w-GaN:Lu with Lu at 50% of cation sites, stress-free, one quasi-random Ga24Lu24N48 cell by r2SCAN+rVV10 -> mean in-plane Born effective charge of Ga (plane normal to c) 2.77 e, mean c-axis Born effective charge of Ga 2.83 e, mean in-plane Born effective charge of Lu (plane normal to c) 2.84 e, mean c-axis Born effective charge of Lu 3.23 e, mean in-plane Born effective charge of N (plane normal to c) -2.80 e, mean c-axis Born effective charge of N -3.03 e
wurtzite GaN with B on 16.7% of the cation sites, (0001) film at +1% biaxial strain, one quasi-random Ga40B8N48 cell by r2SCAN+rVV10 -> mean in-plane Born effective charge of Ga (plane normal to c) 2.62 e, mean c-axis Born effective charge of Ga 2.77 e, mean in-plane Born effective charge of B (plane normal to c) 2.37 e, mean c-axis Born effective charge of B 2.39 e, mean in-plane Born effective charge of N (plane normal to c) -2.58 e, mean c-axis Born effective charge of N -2.70 e
wurtzite-structure GaN containing 4.17 at.% magnesium and 4.17 at.% tin relative to total cations, stress-free, one quasi-random Ga44Mg2Sn2N48 cell by r2SCAN+rVV10 -> mean in-plane Born effective charge of Ga (plane normal to c) 2.64 e, mean c-axis Born effective charge of Ga 2.77 e, mean in-plane Born effective charge of Mg (plane normal to c) 1.87 e, mean c-axis Born effective charge of Mg 1.96 e, mean in-plane Born effective charge of Sn (plane normal to c) 3.23 e, mean c-axis Born effective charge of Sn 3.42 e
tetragonal (P42/nmc) ZrO2 with Ga on 6.25% of the cation sites and compensating vacancies on 1.56% of the O sites, clamped to the polar phase's (111) plane at +1% biaxial strain, in its own lowest orientation, one quasi-random Zr30Ga2O63 cell by r2SCAN+rVV10 -> mean BEC of Ga 3.30 e, mean BEC of Zr 5.37 e, mean BEC of O -2.66 e
wurtzite-structure GaN containing 16.7 at.% calcium and 16.7 at.% silicon relative to total cations, (0001) film at -2% biaxial strain, one quasi-random Ga32Ca8Si8N48 cell by r2SCAN+rVV10 -> mean in-plane Born effective charge of Ga (plane normal to c) 2.65 e, mean c-axis Born effective charge of Ga 2.78 e, mean in-plane Born effective charge of Ca (plane normal to c) 2.24 e, mean c-axis Born effective charge of Ca 2.26 e, mean in-plane Born effective charge of Si (plane normal to c) 3.16 e, mean c-axis Born effective charge of Si 3.28 e
wurtzite-structure GaN containing 16.7 at.% magnesium and 16.7 at.% hafnium relative to total cations, stress-free, one quasi-random Ga32Mg8Hf8N48 cell by r2SCAN+rVV10 -> mean in-plane Born effective charge of Ga (plane normal to c) 2.69 e, mean c-axis Born effective charge of Ga 2.80 e, mean in-plane Born effective charge of Mg (plane normal to c) 1.88 e, mean c-axis Born effective charge of Mg 2.04 e, mean in-plane Born effective charge of Hf (plane normal to c) 3.51 e, mean c-axis Born effective charge of Hf 3.97 e
wurtzite GaN with La on 33.3% of the cation sites, (0001) film at -2% biaxial strain, one quasi-random Ga32La16N48 cell by r2SCAN+rVV10 -> mean in-plane Born effective charge of Ga (plane normal to c) 2.69 e, mean c-axis Born effective charge of Ga 2.84 e, mean in-plane Born effective charge of La (plane normal to c) 3.93 e, mean c-axis Born effective charge of La 4.06 e, mean in-plane Born effective charge of N (plane normal to c) -3.11 e, mean c-axis Born effective charge of N -3.25 e
wurtzite-structure GaN containing 8.33 at.% zinc and 8.33 at.% hafnium relative to total cations, (0001) film at 0% biaxial strain, one quasi-random Ga40Zn4Hf4N48 cell by r2SCAN+rVV10 -> mean in-plane Born effective charge of Ga (plane normal to c) 2.67 e, mean c-axis Born effective charge of Ga 2.80 e, mean in-plane Born effective charge of Zn (plane normal to c) 1.92 e, mean c-axis Born effective charge of Zn 2.09 e, mean in-plane Born effective charge of Hf (plane normal to c) 3.49 e, mean c-axis Born effective charge of Hf 4.16 e
wurtzite-structure GaN containing 16.7 at.% zinc and 16.7 at.% germanium relative to total cations, stress-free, one quasi-random Ga32Zn8Ge8N48 cell by r2SCAN+rVV10 -> mean in-plane Born effective charge of Ga (plane normal to c) 2.67 e, mean c-axis Born effective charge of Ga 2.80 e, mean in-plane Born effective charge of Zn (plane normal to c) 1.91 e, mean c-axis Born effective charge of Zn 2.03 e, mean in-plane Born effective charge of Ge (plane normal to c) 3.12 e, mean c-axis Born effective charge of Ge 3.25 e
w-GaN:Y with Y at 16.7% of cation sites, stress-free, one quasi-random Ga40Y8N48 cell by r2SCAN+rVV10 -> mean in-plane Born effective charge of Ga (plane normal to c) 2.67 e, mean c-axis Born effective charge of Ga 2.77 e, mean in-plane Born effective charge of Y (plane normal to c) 3.22 e, mean c-axis Born effective charge of Y 3.49 e, mean in-plane Born effective charge of N (plane normal to c) -2.76 e, mean c-axis Born effective charge of N -2.89 e
wurtzite GaN with Ca on 8.33% of the cation sites and Si on 8.33% of the cation sites, (0001) film at -2% biaxial strain, one quasi-random Ga40Ca4Si4N48 cell by r2SCAN+rVV10 -> mean in-plane Born effective charge of Ga (plane normal to c) 2.62 e, mean c-axis Born effective charge of Ga 2.78 e, mean in-plane Born effective charge of Ca (plane normal to c) 2.20 e, mean c-axis Born effective charge of Ca 2.26 e, mean in-plane Born effective charge of Si (plane normal to c) 3.18 e, mean c-axis Born effective charge of Si 3.29 e
wurtzite GaN:Ca (6.25% of cation sites) with compensating N vacancies (2.08% of N sites), stress-free, one quasi-random Ga45Ca3N47 cell by r2SCAN+rVV10 -> mean in-plane Born effective charge of Ga (plane normal to c) 2.62 e, mean c-axis Born effective charge of Ga 2.74 e, mean in-plane Born effective charge of Ca (plane normal to c) 2.26 e, mean c-axis Born effective charge of Ca 2.40 e, mean in-plane Born effective charge of N (plane normal to c) -2.65 e, mean c-axis Born effective charge of N -2.77 e
w-GaN:In with In at 16.7% of cation sites, stress-free, one quasi-random Ga40In8N48 cell by r2SCAN+rVV10 -> mean in-plane Born effective charge of Ga (plane normal to c) 2.66 e, mean c-axis Born effective charge of Ga 2.79 e, mean in-plane Born effective charge of In (plane normal to c) 2.76 e, mean c-axis Born effective charge of In 2.95 e, mean in-plane Born effective charge of N (plane normal to c) -2.68 e, mean c-axis Born effective charge of N -2.82 e
wurtzite GaN:Mg (6.25% of cation sites) with compensating N vacancies (2.08% of N sites), stress-free, one quasi-random Ga45Mg3N47 cell by r2SCAN+rVV10 -> mean in-plane Born effective charge of Ga (plane normal to c) 2.59 e, mean c-axis Born effective charge of Ga 2.76 e, mean in-plane Born effective charge of Mg (plane normal to c) 1.89 e, mean c-axis Born effective charge of Mg 1.80 e, mean in-plane Born effective charge of N (plane normal to c) -2.60 e, mean c-axis Born effective charge of N -2.76 e
w-GaN:Lu with Lu at 16.7% of cation sites, (0001) film at -2% biaxial strain, one quasi-random Ga40Lu8N48 cell by r2SCAN+rVV10 -> mean in-plane Born effective charge of Ga (plane normal to c) 2.65 e, mean c-axis Born effective charge of Ga 2.78 e, mean in-plane Born effective charge of Lu (plane normal to c) 2.88 e, mean c-axis Born effective charge of Lu 3.08 e, mean in-plane Born effective charge of N (plane normal to c) -2.68 e, mean c-axis Born effective charge of N -2.83 e
w-GaN:Sc with Sc at 8.33% of cation sites, (0001) film at +3% biaxial strain, one quasi-random Ga44Sc4N48 cell by r2SCAN+rVV10 -> mean in-plane Born effective charge of Ga (plane normal to c) 2.70 e, mean c-axis Born effective charge of Ga 2.80 e, mean in-plane Born effective charge of Sc (plane normal to c) 2.93 e, mean c-axis Born effective charge of Sc 3.41 e, mean in-plane Born effective charge of N (plane normal to c) -2.72 e, mean c-axis Born effective charge of N -2.85 e
wurtzite GaN:Be (18.8% of cation sites) with compensating N vacancies (6.25% of N sites), stress-free, one quasi-random Ga39Be9N45 cell by r2SCAN+rVV10 -> mean in-plane Born effective charge of Ga (plane normal to c) 2.56 e, mean c-axis Born effective charge of Ga 2.67 e, mean in-plane Born effective charge of Be (plane normal to c) 1.56 e, mean c-axis Born effective charge of Be 1.75 e, mean in-plane Born effective charge of N (plane normal to c) -2.53 e, mean c-axis Born effective charge of N -2.66 e
wurtzite-structure GaN containing 8.33 at.% calcium and 8.33 at.% zirconium relative to total cations, (0001) film at -2% biaxial strain, one quasi-random Ga40Ca4Zr4N48 cell by r2SCAN+rVV10 -> mean in-plane Born effective charge of Ga (plane normal to c) 2.64 e, mean c-axis Born effective charge of Ga 2.79 e, mean in-plane Born effective charge of Ca (plane normal to c) 2.22 e, mean c-axis Born effective charge of Ca 2.38 e, mean in-plane Born effective charge of Zr (plane normal to c) 3.92 e, mean c-axis Born effective charge of Zr 4.29 e
Ga-doped m-Hf0.5Zr0.5O2 (P21/c), 6.25 cat% Ga, with 1.56% compensating O vacancies, clamped to the polar phase's (001) plane at -3% biaxial strain, in its own lowest orientation, one quasi-random Hf15Zr15Ga2O63 cell by r2SCAN+rVV10 -> mean BEC of Ga 3.49 e, mean BEC of Hf 5.15 e, mean BEC of Zr 5.25 e, mean BEC of O -2.59 e
w-GaN:La with La at 16.7% of cation sites, (0001) film at +3% biaxial strain, one quasi-random Ga40La8N48 cell by r2SCAN+rVV10 -> mean in-plane Born effective charge of Ga (plane normal to c) 2.74 e, mean c-axis Born effective charge of Ga 2.78 e, mean in-plane Born effective charge of La (plane normal to c) 3.79 e, mean c-axis Born effective charge of La 4.10 e, mean in-plane Born effective charge of N (plane normal to c) -2.91 e, mean c-axis Born effective charge of N -3.00 e
wurtzite GaN with Mg on 8.33% of the cation sites and Zr on 8.33% of the cation sites, (0001) film at 0% biaxial strain, one quasi-random Ga40Mg4Zr4N48 cell by r2SCAN+rVV10 -> mean in-plane Born effective charge of Ga (plane normal to c) 2.66 e, mean c-axis Born effective charge of Ga 2.79 e, mean in-plane Born effective charge of Mg (plane normal to c) 1.87 e, mean c-axis Born effective charge of Mg 2.09 e, mean in-plane Born effective charge of Zr (plane normal to c) 3.83 e, mean c-axis Born effective charge of Zr 4.27 e
wurtzite GaN with Zn on 8.33% of the cation sites and Ti on 8.33% of the cation sites, (0001) film at 0% biaxial strain, one quasi-random Ga40Zn4Ti4N48 cell by r2SCAN+rVV10 -> mean in-plane Born effective charge of Ga (plane normal to c) 2.69 e, mean c-axis Born effective charge of Ga 2.82 e, mean in-plane Born effective charge of Zn (plane normal to c) 1.89 e, mean c-axis Born effective charge of Zn 2.14 e, mean in-plane Born effective charge of Ti (plane normal to c) 3.47 e, mean c-axis Born effective charge of Ti 4.05 e
wurtzite-structure GaN containing 12.5 at.% strontium and 12.5 at.% zirconium relative to total cations, stress-free, one quasi-random Ga36Sr6Zr6N48 cell by r2SCAN+rVV10 -> mean in-plane Born effective charge of Ga (plane normal to c) 2.72 e, mean c-axis Born effective charge of Ga 2.81 e, mean in-plane Born effective charge of Zr (plane normal to c) 3.79 e, mean c-axis Born effective charge of Zr 4.13 e, mean in-plane Born effective charge of Sr (plane normal to c) 2.30 e, mean c-axis Born effective charge of Sr 2.35 e
w-GaN:B with B at 8.33% of cation sites, stress-free, one quasi-random Ga44B4N48 cell by r2SCAN+rVV10 -> mean in-plane Born effective charge of Ga (plane normal to c) 2.62 e, mean c-axis Born effective charge of Ga 2.76 e, mean in-plane Born effective charge of B (plane normal to c) 2.37 e, mean c-axis Born effective charge of B 2.42 e, mean in-plane Born effective charge of N (plane normal to c) -2.60 e, mean c-axis Born effective charge of N -2.73 e
tetragonal (P42/nmc) ZrO2 with Ga on 3.12% of the cation sites and Ta on 3.12% of the cation sites, stress-free, one quasi-random Zr30GaTaO64 cell by r2SCAN+rVV10 -> mean BEC of Ga 3.34 e, mean BEC of Zr 5.44 e, mean BEC of Ta 6.32 e, mean BEC of O -2.70 e